Simulation summary

Within PBEsol, Sr3Y4O9 in R3 is found to have a formation energy of -3.33 eV/atom.
SeO₂ in P4₂/mbc was studied in r2SCAN+D4, where its formation energy equals -0.74 eV/atom. When it is measured, the formation enthalpy is -230 kJ/mol (298 K).
InGa₂As₃ in Imm2 was studied in PBEsol, where its volume equals 24.4 Å³/atom.
Within HISS, MoAs in P4/nmm is found to have a calculated band gap of 0.00 eV.
Within optPBE-vdW, K₂PtAs₂ in Cmcm (at the lattice parameters of K₂PtP₂) (remark: without LO-TO splitting) is found to have a highest zone-center phonon of 271 cm-1.
Within MACE-MPA-0 (machine-learned potential), AcCuTeO6 in P312 (+3.6% shear strain between [11-20] and [0001]) is found to have an energy relative to the unstrained cell of 2.783 meV/atom and a shear stress of 1.761 GPa.
Within BLYP, CdAlInS₄ in I4̄ is found to have an electron effective mass of 0.31 m_e.
Within HSE06, TaVGe in Fmmm (on the lattice of TaNbGe) is found to have a calculated band gap of 0.00 eV.
AlTe in Fm3̄m (-1.5% axial strain in the [001] direction) was studied in HSE06, where its lowest optical phonon at the zone centre (negative if imaginary) equals 117.9 cm⁻¹.
Within r2SCAN, SrRu2S4O2 in C2 (+2% biaxial strain in the (001) plane) is found to have a calculated band gap of 0.00 eV.
Ca₂Co₄B₄ON in Cmmm (+2.4% axial strain in the [100] direction) was studied in PBEsol (remark: without LO-TO splitting), where its highest zone-center phonon equals 1207 cm-1.
Within LDA, Sn2Se3 in P-3m1 (remark: without LO-TO splitting) is found to have a highest zone-center phonon of 206 cm-1.